First-principles data

BGaNi2O5 ludwigite by r²SCAN+U -> heat of formation -1.94 eV atom⁻¹
Ag7Cd6 [R-3m] by r²SCAN+rVV10 -> compression modulus 85 GPa
nevskite (bismuth monoselenide), neutral V_Bi center by r²SCAN+rVV10 -> total magnetic moment change ΔM upon vacancy formation 0.00 μ_B
AgGaGe2Se6 [Cc], (010) surface by r²SCAN+rVV10 (remark: perhaps lowered by a distortion) -> surface formation energy 0.54 J m-2
Hg2Sn3S8 [C2/m] by HSE06+D3 -> mean atomic volume 22.2 Å³/atom
AsNa3Se3 [P213, No. 198] by r²SCAN -> ε∞ (r2SCAN) 4.98
CNSc4 [P2/m, No. 10], Ni_i center by r²SCAN -> binding energy of an extra nickel atom to the host lattice -0.29 eV, volume occupied by a single inserted Ni atom 10.5 Å3, change in total magnetization of the cell upon insertion of one Ni atom 0.00 μ_B
copper cadmium germanium sulfide [Pc, No. 7] by r²SCAN -> crystal density 4.61 g/cm³, ΔE vs. competing phases 9 meV/atom, cohesive energy (E_coh) 3.57 eV atom⁻¹; vs observed: Cu2CdGeS4 (orthorhombic, Pmn21): density 4.6 g/cm³ (calculated from X-ray cell)